First-principles data

Ga2Zn7 (P-31m, #162) by r2SCAN -> cell volume per atom 15.1 Å3/atom
TiCoRh2 (P4/mmm) by r2SCAN -> ρ_calc 9.59 g/cm³, energy above the lowest-energy combination of other phases 49 meV per atom, cohesive energy per atom 5.61 eV per atom, DOS at EF 0.57 per eV per atom